1. ordered Hf0.5Zr0.5O2 (space group Pc, monoclinic), complex formed by a F atom occupying an O lattice site and a N atom occupying an O lattice site, polar orthorhombic phase, Hf and Zr in alternate (001) planes, charge -1, spin 1/2, on the O site with 1 Hf and 2 Zr at a mean 2.11 Å and the O site with 2 Hf and 2 Zr at a mean 2.19 Å, about C1 symmetry, nucleus: O with 2 Zr at 2.01 to 2.20 Å and 1 Hf at 2.08 Å, 2.2 Å from the atom with the most spin: DD-PBE0 on HSE06 geometries isotropic ¹⁷O HFCC -5.09 MHz, A_dip(¹⁷O) (A∥ = A_iso + 2A_dip) -3.71 MHz, ¹⁷O CQ 1.80 MHz, Voronoi spin population of the atom 0.056 electrons
2. alpha-quartz GeO2 (space group P3121), F on O's site next to Y on Ge's site, charge -1, spin 1/2, about C1 symmetry, nucleus: O with 2 Ge at 1.74 to 1.77 Å, 3.41 Å from the atom with the most spin: PBEsol on HSE06 geometries (remark: this charge is never the stable one) isotropic ¹⁷O HFCC -16.4 MHz, A_dip(¹⁷O) (A∥ = A_iso + 2A_dip) -0.65 MHz, ¹⁷O CQ -7.07 MHz, Voronoi spin population of the atom 0.016 electrons
3. α-quartz silica, complex formed by a Mg atom occupying a Si lattice site and a Li interstitial defect, charge +1, spin 1, about C2 symmetry, nucleus: O with 2 Si at 1.59 to 1.64 Å, 2.52 Å from the atom with the most spin, mean of 2 alike: r2SCAN on HSE06 geometries (remark: the ground state is unsure; in a test radical the isotropic part was over 25% off the all-electron value) isotropic ¹⁷O HFCC -2.47 MHz, A_dip(¹⁷O) (A∥ = A_iso + 2A_dip) -6.01 MHz
4. alpha-Al2O3 (space group R-3c), interstitial Ni, charge +2, spin 1, about S6 symmetry, nucleus: O with 4 Al at 1.90 to 2.08 Å and 1 Ni at 1.97 Å, 1.97 Å from the atom with the most spin, mean of 6 alike: PBEsol on HSE06 geometries isotropic ¹⁷O HFCC -20.3 MHz, A_dip(¹⁷O) (A∥ = A_iso + 2A_dip) -8.28 MHz, ¹⁷O CQ 2.18 MHz, Voronoi spin population of the atom 0.084 electrons
5. rutile tin dioxide, complex formed by a Ta atom occupying a Sn lattice site and a Zn atom occupying a Sn lattice site, charge +1, spin 1, about C1 symmetry, nucleus: O with 2 Sn at 2.15 to 2.16 Å and 1 Zn at 2.31 Å, with the most spin: DD-PBE0 on HSE06 geometries isotropic ¹⁷O HFCC -25.0 MHz, A_dip(¹⁷O) (A∥ = A_iso + 2A_dip) -67.2 MHz, ¹⁷O CQ -14.2 MHz, Voronoi spin population of the atom 0.930 electrons
6. monoclinic HfO2 (space group P21/c), Sn on Hf's site next to Sr on Hf's site, charge -1, spin 1/2, about C1 symmetry, nucleus: O with 3 Hf at 2.05 to 2.12 Å, 2.71 Å from the atom with the most spin: r2SCAN on HSE06 geometries (remark: this charge is never the stable one; in a test radical the isotropic part was over 25% off the all-electron value) isotropic ¹⁷O HFCC -6.18 MHz, A_dip(¹⁷O) (A∥ = A_iso + 2A_dip) -4.65 MHz
7. anatase TiO2 (space group I41/amd), vanadium (V, which isn't a vacancy) on Ti's site, charge -1, spin 1, about C2v symmetry, nucleus: O with 1 V at 1.93 Å and 2 Ti at 1.94 to 1.95 Å, 1.93 Å from the atom with the most spin: HSE06 hybrid DFT isotropic ¹⁷O HFCC 3.04 MHz, A_dip(¹⁷O) (A∥ = A_iso + 2A_dip) -1.91 MHz, ¹⁷O CQ -0.98 MHz, EFG asymmetry parameter η 0.66, Voronoi spin population of the atom -0.005 electrons, s-orbital spin population in the atom's PAW sphere -0.001 electrons
8. baddeleyite (zirconia), complex formed by an Y atom occupying a Zr lattice site and an O vacancy, charge 0, spin 1/2, on the O site with 3 Zr at a mean 2.09 Å, about C1 symmetry, nucleus: O with 3 Zr at 2.11 to 2.30 Å and 1 Y at 2.29 Å, 4.52 Å from the atom with the most spin: HSE06 hybrid DFT isotropic ¹⁷O HFCC -5.16 MHz, A_dip(¹⁷O) (A∥ = A_iso + 2A_dip) -3.16 MHz, ¹⁷O CQ 1.52 MHz, EFG asymmetry parameter η 0.23, Voronoi spin population of the atom 0.045 electrons, s-orbital spin population in the atom's PAW sphere 0.001 electrons
9. InGaZnO4 (space group P2/m), vacancy of O, Ga and Zn ordered in rows, charge +1, spin 1/2, on the O site with 3 In and 1 Zn at a mean 2.12 Å, about Cs symmetry, nucleus: O with 1 Zn at 2.03 Å and 3 In at 2.13 to 2.19 Å, 3.94 Å from the atom with the most spin: PBEsol on HSE06 geometries (remark: this charge is never the stable one) isotropic ¹⁷O HFCC -62.2 MHz, A_dip(¹⁷O) (A∥ = A_iso + 2A_dip) -8.04 MHz, ¹⁷O CQ 1.57 MHz, Voronoi spin population of the atom 0.061 electrons
10. rock-salt magnesium oxide, Hg atom occupying a Mg lattice site, charge +2, spin 1, about Oh symmetry, nucleus: O with 5 Mg at 2.13 to 2.16 Å and 1 Hg at 2.15 Å, 2.15 Å from the atom with the most spin, mean of 6 alike: r2SCAN on HSE06 geometries (remark: in a test radical the isotropic part was over 25% off the all-electron value) isotropic ¹⁷O HFCC -24.9 MHz, A_dip(¹⁷O) (A∥ = A_iso + 2A_dip) -19.5 MHz
11. A-type lanthanum oxide, Sc atom occupying a La lattice site, charge +1, spin 1/2, about Cs symmetry, nucleus: O with 1 Sc at 2.01 Å and 3 La at 2.45 to 2.62 Å, 3.01 Å from the atom with the most spin, mean of 2 alike: HSE06 hybrid DFT isotropic ¹⁷O HFCC -5.72 MHz, A_dip(¹⁷O) (A∥ = A_iso + 2A_dip) -7.53 MHz, ¹⁷O CQ -1.19 MHz, EFG asymmetry parameter η 0.16, Voronoi spin population of the atom 0.042 electrons, s-orbital spin population in the atom's PAW sphere 0.001 electrons
12. C-type yttrium oxide, complex formed by an Al atom occupying an Y lattice site and a Ge atom occupying an Y lattice site, charge 0, spin 1/2, on the Y site with 6 O at a mean 2.28 Å and the Y site with 6 O at a mean 2.28 Å, about C1 symmetry, nucleus: O with 1 Ge at 1.86 Å and 3 Y at 2.36 to 2.47 Å, 1.86 Å from the atom with the most spin: PBEsol on HSE06 geometries (remark: this charge is never the stable one) isotropic ¹⁷O HFCC -34.0 MHz, A_dip(¹⁷O) (A∥ = A_iso + 2A_dip) -9.61 MHz, ¹⁷O CQ -4.58 MHz, Voronoi spin population of the atom 0.065 electrons
13. beta-Ga2O3 (space group C2/m), Be on Ga's site next to Ge on Ga's site, charge +1, spin 1/2, on the Ga site with 4 O at a mean 1.84 Å and the Ga site with 4 O at a mean 1.84 Å, about C1 symmetry, nucleus: O with 1 Be at 1.60 Å and 2 Ga at 1.84 to 1.95 Å, 2.65 Å from the atom with the most spin: DD-PBE0 on HSE06 geometries isotropic ¹⁷O HFCC -4.48 MHz, A_dip(¹⁷O) (A∥ = A_iso + 2A_dip) -5.01 MHz, ¹⁷O CQ 5.64 MHz, Voronoi spin population of the atom 0.026 electrons